Simulation summary

- SiO2/Si0.75Ge0.25(001) strained to Si, Si dangling bond (backed by two Si and one Ge, a model of the Pb1 centre) near the interface, 1.0 Å into the Si0.75Ge0.25 from interface 1, total charge 0, reaction: Si• + H2 → Si-H + H: r²SCAN+rVV10 + transition-state theory with a kT/h prefactor (remark: one path at one site in one model; the same calculation in HSE06 missed its lab check) log10 of the zero-point-energy-corrected forward reaction frequency in Hz (s⁻¹) at 125 °C -0.9, log10 of the zero-point-energy-corrected forward reaction frequency in Hz (s⁻¹) at 400 °C 5.0
- threefold-coordinated Si atom bonded to two Ge and one Si close to the interface between a HfO2/SiO2 bilayer and Si0.75Ge0.25(001) epitaxially strained to Si, 0.6 Å into the Si0.75Ge0.25 from interface 4, the lower (001) face of Si0.75Ge0.25 against SiO2, total charge 0, reaction: Si-H → bare Si + H on a nearby anion: HISS + transition-state theory with a kT/h prefactor (remark: one path at one site in one model; the same calculation in HSE06 missed its lab check) log10 of the zero-point-energy-corrected forward reaction frequency in Hz (s⁻¹) at 125 °C -19.3, log10 of the zero-point-energy-corrected forward reaction frequency in Hz (s⁻¹) at 400 °C -5.9
- Si dangling bond bonded to two C atoms and one N atom near the interface between nitrided SiO2 and 4H-SiC(11-20), 0.6 Å into the 4H-SiC from interface 1, total charge 0, reaction: Si-H + HF → Si-F + H2: r²SCAN+rVV10 + transition-state theory with a kT/h prefactor (remark: one path at one site in one model; not checked against measurements) log10 of the zero-point-energy-corrected forward reaction frequency in Hz (s⁻¹) at 125 °C -0.6, log10 of the zero-point-energy-corrected forward reaction frequency in Hz (s⁻¹) at 400 °C 5.1
- regular In–O bond near the a-SiO2/a-InGaZnO4 interface (model 2), 0.2 Å into the amorphous SiO2 from interface 2, total charge 0, reaction: In-O + H2O → In-OH + H-O: r²SCAN+rVV10 + transition-state theory with a kT/h prefactor (remark: one path at one site in one model; the bonds that change differ from those named; the reactants have a lower arrangement; not checked against measurements) log10 of the zero-point-energy-corrected forward reaction frequency in Hz (s⁻¹) at 125 °C 4.0, log10 of the zero-point-energy-corrected forward reaction frequency in Hz (s⁻¹) at 400 °C 7.9
- an O vacancy near the interface of amorphous HfO2 on amorphous InGaZn4O7, 6.7 Å into the amorphous InGaZn4O7 from interface 1, total charge +2, reaction: H in the O vacancy + H on a nearby anion → the vacancy + H2: HISS + transition-state theory with a kT/h prefactor (remark: one path at one site in one model; the reactants have a lower arrangement; not checked against measurements) log10 of the zero-point-energy-corrected forward reaction frequency in Hz (s⁻¹) at 125 °C 6.3, log10 of the zero-point-energy-corrected forward reaction frequency in Hz (s⁻¹) at 400 °C 9.2
- regular Si-N bond near the interface of nitrided SiO2 on Si(001), 1.5 Å into the amorphous SiO2 from interface 1, total charge 0, reaction: Si-N + H2 → Si-H + H-N: HISS + transition-state theory with a kT/h prefactor (remark: one path at one site in one model; may include a change elsewhere in the stack; the reactants have a lower arrangement; not checked against measurements) log10 of the zero-point-energy-corrected forward reaction frequency in Hz (s⁻¹) at 125 °C -14.4, log10 of the zero-point-energy-corrected forward reaction frequency in Hz (s⁻¹) at 400 °C -3.0
- AsGaIn≡As• centre near the interface of Al2O3 on As-terminated In0.5Ga0.5As(001), 1.3 Å into the In0.5Ga0.5As from interface 1, the upper As-terminated (001) face of In0.5Ga0.5As against Al2O3, total charge 0, reaction: As-H + H′2 → As-H′ + HH′: r²SCAN + transition-state theory with a kT/h prefactor (remark: one path at one site in one model; not checked against measurements) log10 of the zero-point-energy-corrected forward reaction frequency in Hz (s⁻¹) at 125 °C -12.9, log10 of the zero-point-energy-corrected forward reaction frequency in Hz (s⁻¹) at 400 °C -2.1, log10 of the reverse-reaction rate per second with zero-point vibrational energy correction, 125 °C -7.5, log10 of the reverse-reaction rate per second with zero-point vibrational energy correction, 400 °C 1.0
- non-defect Al-O bond near the interface of a-In3GaZn2O8 covered by a-Al2O3, 0.0 Å into the amorphous Al2O3 from interface 1, total charge 0, reaction: among the atoms of Al-O + HF, a step that breaks Zn-O, Zn-O, O-H, O-Al and Al-O and forms Ga-O, Zn-O, Zn-O, Zn-O, O-H and Al-O: HSE06 + transition-state theory with a kT/h prefactor (remark: one path at one site in one model; a more direct path may be much lower; may include a change elsewhere in the stack; not checked against measurements) log10 of the zero-point-energy-corrected forward reaction frequency in Hz (s⁻¹) at 125 °C 6.7, log10 of the zero-point-energy-corrected forward reaction frequency in Hz (s⁻¹) at 400 °C 9.4, log10 of the reverse-reaction rate per second with zero-point vibrational energy correction, 125 °C 4.2, log10 of the reverse-reaction rate per second with zero-point vibrational energy correction, 400 °C 8.0
- threefold-coordinated Si atom (Si_3≡Si•) near the interface of HfO2/SiO2 on Si(001), 0.6 Å into the Si from interface 4, the lower (001) face of Si against SiO2, total charge 0, reaction: Si• + H2 → Si-H + H: HSE06 + transition-state theory with a kT/h prefactor (remark: one path at one site in one model; the released atom ends up bonded, not free; an end point may not be fully relaxed; more than one step, with one saddle converged; this method missed its lab check) log10 of the zero-point-energy-corrected forward reaction frequency in Hz (s⁻¹) at 125 °C 1.8, log10 of the zero-point-energy-corrected forward reaction frequency in Hz (s⁻¹) at 400 °C 6.6
- Si2N2O/Si(001), Si dangling bond (backed by three Si, a centre of the Pb family) near the interface, 0.8 Å into the Si from interface 1, total charge 0, reaction: Si-H + H′2 → Si-H′ + HH′: r²SCAN + transition-state theory with a kT/h prefactor (remark: one path at one site in one model; the same calculation in HSE06 missed its lab check) log10 of the zero-point-energy-corrected forward reaction frequency in Hz (s⁻¹) at 125 °C -16.5, log10 of the zero-point-energy-corrected forward reaction frequency in Hz (s⁻¹) at 400 °C -4.2, log10 of the reverse-reaction rate per second with zero-point vibrational energy correction, 125 °C -17.8, log10 of the reverse-reaction rate per second with zero-point vibrational energy correction, 400 °C -5.0
- non-defect O atom near the interface of a-InGaZnO4 with an a-HfO2 overlayer, 2.8 Å into the amorphous InGaZnO4 from interface 2, total charge +1, reaction: O-H → H on another O, sought towards the channel's middle: HISS + transition-state theory with a kT/h prefactor (remark: one path at one site in one model; not checked against measurements) log10 of the zero-point-energy-corrected forward reaction frequency in Hz (s⁻¹) at 125 °C 7.6, log10 of the zero-point-energy-corrected forward reaction frequency in Hz (s⁻¹) at 400 °C 10.0
- a Ga dangling bond (backed by three N) near the interface of Si3N4 on the polar faces of GaN, 0.6 Å into the GaN from interface 1, the Ga face, (0001), of GaN against Si3N4, total charge 0, reaction: Ga-H → bare Ga + H on a nearby anion: HSE06 + transition-state theory with a kT/h prefactor (remark: one path at one site in one model; not checked against measurements) log10 of the zero-point-energy-corrected forward reaction frequency in Hz (s⁻¹) at 125 °C -7.2, log10 of the zero-point-energy-corrected forward reaction frequency in Hz (s⁻¹) at 400 °C 1.3, log10 of the reverse-reaction rate per second with zero-point vibrational energy correction, 125 °C 10.8, log10 of the reverse-reaction rate per second with zero-point vibrational energy correction, 400 °C 11.9
- O-vacancy defect near the interface of an amorphous Al2O3 film on amorphous InGa3Zn2O8, 6.7 Å into the amorphous InGa3Zn2O8 from interface 2, total charge +1, reaction: H in the O vacancy → the vacancy + H on a nearby anion: HISS + transition-state theory with a kT/h prefactor (remark: one path at one site in one model; more than one step, with one saddle converged; not checked against measurements) log10 of the zero-point-energy-corrected forward reaction frequency in Hz (s⁻¹) at 125 °C -7.5, log10 of the zero-point-energy-corrected forward reaction frequency in Hz (s⁻¹) at 400 °C 1.1
- an O vacancy near the interface of amorphous HfO2 on amorphous SiO2, 2.0 Å into the amorphous HfO2 from interface 1, total charge 0, reaction: among the atoms of the O vacancy + H2, a step that breaks Hf-H, Hf-O, Hf-H, Hf-O, Hf-O and Hf-H and forms Hf-O, Hf-H, Hf-O, Hf-O, Hf-O, Hf-O, Hf-H, Hf-H and O-Si: HSE06 + transition-state theory with a kT/h prefactor (remark: one path at one site in one model; a more direct path may be much lower; may include a change elsewhere in the stack; the start differs between HSE06 and r2SCAN; not checked against measurements) log10 of the zero-point-energy-corrected forward reaction frequency in Hz (s⁻¹) at 125 °C 9.2, log10 of the zero-point-energy-corrected forward reaction frequency in Hz (s⁻¹) at 400 °C 11.0
- O-vacancy defect near the interface of an amorphous HfO2 film on amorphous In3GaZn2O8, 6.3 Å into the amorphous In3GaZn2O8 from interface 2, total charge +2, reaction: H in the O vacancy + H on a nearby anion → the vacancy + H2: HISS + transition-state theory with a kT/h prefactor (remark: one path at one site in one model; an end point may not be fully relaxed; not checked against measurements) log10 of the zero-point-energy-corrected forward reaction frequency in Hz (s⁻¹) at 125 °C -4.2, log10 of the zero-point-energy-corrected forward reaction frequency in Hz (s⁻¹) at 400 °C 3.0
- regular Al-O bond near the interface of Al2O3 on Ga-terminated GaAs(001), 1.2 Å into the amorphous Al2O3 from interface 1, the upper cation-terminated (001) face of GaAs against Al2O3, total charge 0, reaction: Al-O + H2 → Al-H + H-O: HSE06 + transition-state theory with a kT/h prefactor (remark: one path at one site in one model; not checked against measurements) log10 of the zero-point-energy-corrected forward reaction frequency in Hz (s⁻¹) at 125 °C 3.5, log10 of the zero-point-energy-corrected forward reaction frequency in Hz (s⁻¹) at 400 °C 7.6, log10 of the reverse-reaction rate per second with zero-point vibrational energy correction, 125 °C 10.6, log10 of the reverse-reaction rate per second with zero-point vibrational energy correction, 400 °C 11.8